BNH3F3 (R3m)
functional: r2SCAN+rVV10
calculated band-gap energy: 8.23 eV

Cs4SnTe4 (I-42m), (110)-oriented surface
functional: r2SCAN+rVV10
surface energy per unit area: 0.07 J/m²

anti-K2NiF4-type Ca4Sb2O
functional: DD-r2SCANH with spin-orbit coupling
calculated band-gap energy: 1.67 eV

Zn3SnSe5 (C222)
functional: r2SCAN+rVV10
atomic volume: 24.5 Å3/atom

Ga2GeSi2Te3 (R3m)
functional: optB86b-vdW
density ρ: 4.97 g/cm³
formation energy with respect to competing phases: 41 meV atom⁻¹
electronic density of states at the Fermi level N(E_F): 0.08 per eV per atom

SbOF (P21/m)
functional: r2SCAN+rVV10
net spin moment: 0.00 μB/atom

FeGa2Sn (Cm)
functional: r2SCAN
maximum magnetic moment on an individual atom: 2.77 Bohr magnetons
volume magnetization μ_0M: 0.36 T
spin polarization ratio at the Fermi energy (absolute value): 13 %

BiTiOsO6 (P21)
functional: HSE06
net spin moment: 0.00 μB/atom

Cu3TaSe3S (R3m)
functional: the RPA on a reaction (on r2SCAN's orbitals)
RPA-calculated energy liberated on incorporation of O2: 5.51 eV per molecule

NaInSnSb (R-3m)
functional: r2SCAN+rVV10
formation energy from the elements: -0.27 eV atom⁻¹

NaAu3Sn4 (P63mc), (10-10)-oriented surface
functional: r2SCAN
workfunction: 3.87 eV

MnFe3In4O12 (Pmmn)
functional: r2SCAN+U+rVV10
rigidity modulus: 74 GPa
Young modulus: 198 GPa

Ni2GeTe5 (R-3m)
functional: r2SCAN+rVV10
density ρ: 7.21 g/cm³
formation energy with respect to competing phases: 8 meV atom⁻¹
energy of cohesion: 3.49 eV atom⁻¹
electronic density of states at the Fermi level N(E_F): 0.46 per eV per atom

Ge2Te (P-3m1)
functional: r2SCAN+rVV10
formation energy from the elements: 0.08 eV atom⁻¹

ScOsO4 (P2/c)
functional: r2SCAN
rigidity modulus: 82 GPa
Young modulus: 217 GPa

ZrRuF8 (Cmmm)
functional: r2SCAN+rVV10
formation energy from the elements: -2.94 eV atom⁻¹

GaSiO2(BO3) (P-1)
functional: r2SCAN
density ρ: 3.35 g/cm³
formation energy with respect to competing phases: 56 meV atom⁻¹
energy of cohesion: 6.03 eV atom⁻¹

Ca3N2 (C2/m)
functional: r2SCAN
formation energy from the elements: -0.83 eV atom⁻¹
lab value: Ca3N2 (Ia-3): formation enthalpy -436.4 kJ/mol (298 K)

Nb3Pd (Pm-3n)
functional: r2SCAN
atomic volume: 17.3 Å3/atom

KOsBeH7 (P1)
functional: r2SCAN
calculated min. direct gap: 4.38 eV

FeGeS2 (Pnma)
functional: r2SCAN+rVV10
maximum magnetic moment on an individual atom: 3.09 Bohr magnetons
volume magnetization μ_0M: 0.00 T
FM stabilisation energy against the most favourable competing order: -126 meV per magnetic atom

TiPtCu2 (I4/mmm)
functional: r2SCAN
formation energy from the elements: -0.40 eV atom⁻¹

FeCo2Al8 (Immm)
functional: r2SCAN
density ρ: 4.33 g/cm³
formation energy with respect to competing phases: 61 meV atom⁻¹
energy of cohesion: 4.18 eV atom⁻¹
electronic density of states at the Fermi level N(E_F): 0.19 per eV per atom

AgNbSiS4 (Amm2)
functional: r2SCAN+rVV10
formation energy from the elements: -0.73 eV atom⁻¹